formula & space group & theory & result & experiment \\
\hline
cubic Ir4MgLa & F-43m, #216 & r2SCAN meta-GGA & ΔE_f -0.48 eV atom⁻¹ & - \\
monoclinic V6LiO13 & C2/m, #12 & r2SCAN+U & density of states at the Fermi level 0.092 per eV per atom & - \\
triclinic C12H16Br2CuN4O2 & P-1, #2 & r2SCAN+rVV10 & nearest-neighbour bond length d(H–C) 1.08 Å; nearest-neighbour bond length d(N–C) 1.32 Å; nearest-neighbour bond length d(C–O) 1.34 Å; nearest-neighbour bond length d(N–Cu) 2.01 Å; nearest-neighbour bond length d(Cu–Br) 2.44 Å & - \\
Ba5BiSbO2 & P4/mmm & r2SCAN+rVV10 & mean atomic volume 33.5 Å^3/atom & - \\
trigonal CoNa2Te2F & P-3m1, #164 & r2SCAN meta-GGA & average Bader charge of Na 0.86 e; average Bader charge of Co 0.27 e; average Bader charge of Te -0.54 e; average Bader charge of F -0.92 e & - \\
monoclinic NiCo3P4O16 & Pm, #6 & r2SCAN+U & ΔE_f -1.87 eV atom⁻¹ & - \\
triclinic C6H15ClN4O2 & P1, #1 & r2SCAN+rVV10 & C 2p electron count per atom (filled states) 2.6; centre of gravity of the occupied C 2p states with respect to the top of the valence band -4.94 eV; H 1s electron count per atom (filled states) 0.6; centre of gravity of the occupied H 1s states with respect to the top of the valence band -5.88 eV; O 2p electron count per atom (filled states) 4.7; centre of gravity of the occupied O 2p states with respect to the top of the valence band -2.54 eV & - \\
trigonal V2BaF6 & P-31m, #162 & r2SCAN+U & energy above hull (E_hull) 27 meV atom⁻¹; ρ 4.01 g/cm³ & - \\
monoclinic Bi2Pd2La & P21/m, #11 & r2SCAN+rVV10 & intensity reflection coefficient at 450 nm 47 %; intensity reflection coefficient at 550 nm 50 %; intensity reflection coefficient at 633 nm 49 %; intensity reflection coefficient at 650 nm 49 % & - \\
orthorhombic MoCsSbO6 & Ima2, #46 & r2SCAN with spin–orbit coupling & electronic band gap at the r2SCAN+SOC level 2.86 eV & - \\
hexagonal AuSc4C2P & P-6m2, #187 & r2SCAN meta-GGA & density of states at the Fermi level 0.20 per eV per atom & - \\
triclinic S4At2O15 & P1, #1 & r2SCAN+rVV10 & average Bader charge of S 3.98 e; average Bader charge of At 1.91 e; average Bader charge of O -1.32 e & - \\
V4As2N & Pbam & r2SCAN meta-GGA & V 3d electron count per atom (filled states) 3.9; E_F-referenced center of mass of the occupied V 3d partial DOS -2.26 eV; As 4s electron count per atom (filled states) 1.6; E_F-referenced center of mass of the occupied As 4s partial DOS -12.41 eV; As 4p electron count per atom (filled states) 3.6; E_F-referenced center of mass of the occupied As 4p partial DOS -4.60 eV & - \\
tetragonal Au2AgBaSi & P4/mmm, #123 & r2SCAN meta-GGA & electric field gradient V_zz at Si -1.63 ×10²¹ V/m²; electric field gradient asymmetry η at the silicon nucleus 0.00 & - \\
hexagonal Zr3Hf2Sc & P-62m, #189 & r2SCAN meta-GGA & average Bader volume of Sc 13.4 Å3; average Bader volume of Hf 27.6 Å3; average Bader volume of Zr 23.3 Å3 & - \\
CaBiCr2O8 & F222 & r2SCAN+U & μ_0M_s 0.070 T; spin polarization P at the Fermi energy 100 % & - \\
cubic Sn2Ba6OS & Fm-3m, #225 & r2SCAN+rVV10 & intensity reflection coefficient at 450 nm 32 %; intensity reflection coefficient at 550 nm 42 %; intensity reflection coefficient at 633 nm 42 %; intensity reflection coefficient at 650 nm 41 % & - \\
rhombohedral NbHf3C4 & R-3m, #166 & r2SCAN meta-GGA & interband contribution to ε_2 at 3 eV 12; interband contribution to ε_2 at 5 eV 11 & - \\
rhombohedral Au6CuSr2Si & R-3m, #166 & r2SCAN meta-GGA & absorption cross section per unit volume of a small sphere in water from 400 to 700 nm 25 μm²/μm³; absorption cross section per unit volume of a small sphere in water from 700 to 1350 nm 6.4 μm²/μm³ & - \\
rhombohedral La3O3S & R-3, #148 & r2SCAN with spin–orbit coupling & spin splitting ΔE_VB 0.00 meV; spin-splitting parameter α of the valence band 0.00 eV Å; conduction-band spin splitting 0.00 meV; coefficient α of the linear-in-k spin splitting in the conduction band 0.00 eV Å & - \\
monoclinic Ca3SeO10Te2 & P21, #4 & r2SCAN meta-GGA & electron DOS effective mass 3.3 m₀; N_C (300 K) 1.5e+20 cm⁻³; energy offset of the second conduction band from the first 0.00 eV; hole effective mass 7.1 m₀; hole density-of-states effective mass 4.9 m₀; valence band effective density of states N_v at 300 K 2.7e+20 cm⁻³ & - \\
scheelite-type NH4ReO4 & I41/a & r2SCAN+rVV10 & energy above hull (E_hull) 0.0 meV atom⁻¹; cohesive energy 4.54 eV atom⁻¹; ρ 4.12 g/cm³; formation energy E_f calculated with spin–orbit coupling (SOC) -1.178 eV atom⁻¹ & density 3.97 g/cm³, formation enthalpy -945.6 kJ/mol (298 K) \\
monoclinic Zn3Mn2Sc4C3 & C2/c, #15 & r2SCAN meta-GGA & plasma frequency 2.13 eV; root-mean-square Fermi velocity 3.11 ×10⁵ m/s; product of resistivity and mean free path 40.3 ×10⁻¹⁶ Ω m²; ω_p,min 0.55 eV; largest principal plasma frequency 2.63 eV; ρλ product along the best axis 27.1 ×10⁻¹⁶ Ω m² & - \\
orthorhombic indium(III) oxide (In2O3) & Pnma, #62 & r2SCAN meta-GGA & ρ 7.78 g/cm³ & In2O3 (cubic, Ia-3): density 7.117 g/cm³ \\